DFT results

MgZn3Te4 [P-43m]
functional: SCAN
remark: doubtful: it includes the strain energy of another functional's geometry
mixing energy relative to ZnTe and MgTe in the F$\bar{4}$3m structure: 17.75 meV per atom